Simulation summary

TiSe<sub>2</sub> (space group P4<sub>2</sub>/nmc, tetragonal) by GGA-PBEsol → density 5.530 g/cm^3, mean nearest-neighbour distance 2.548 Å, unit cell dimension a 4.405 Å, c-axis length 6.369 Å, mean distance between the titanium site and the 8 closest atoms 2.730 Å [lab value: TiSe2 (hexagonal, P-3m1): density 5.26 g/cm³]
Ti<sub>6</sub>AlSiC<sub>4</sub> (space group P-6m2, hexagonal) by PET-OMat-S (machine-learned potential) → E<sub>f</sub> -0.84 eV per atom
PdSi (space group I4/mcm, tetragonal) by GGA-PBEsol → Fermi-level density of states 0.244 states/eV per atom, total energy with respect to the Pnma structure 207.1 meV per atom
Ti<sub>3</sub>Mo<sub>3</sub>Co<sub>7</sub> (space group R3m, rhombohedral), biaxially strained by +0.75% in the (11-20) plane by PET-OMAD-S (machine-learned potential) → strain energy per atom 1.755 meV per atom, mean biaxial stress (tension positive) 3.010 GPa
AuSbS2 (space group P4mm), +2.4% uniaxial strain along [110] by revPBE+D3(BJ) → mean density of states in a window of roughly ±0.2 eV centred on E<sub>F</sub> 0.230 states/eV per atom, ⟨v<sub>F</sub>⟩ 10.54 10⁵ m/s, uniaxial stress (tension positive) 3.205 GPa
tetragonal PbTiO<sub>3</sub> (space group P4mm, tetragonal), +3.6% biaxial strain in (100), no Poisson relaxation by GGA-PBE → calculated E<sub>g</sub>^dir 2.425 eV
WSeTe, sheet by r²SCAN (remark: doubtful) → ionization potential 4.71 eV
Zn<sub>6</sub>SSe<sub>3</sub>Te<sub>2</sub> (space group P3m1, trigonal), pressurized to 1.5 GPa by Stillinger-Weber (force field) → cell volume per atom 23.9 A^3/atom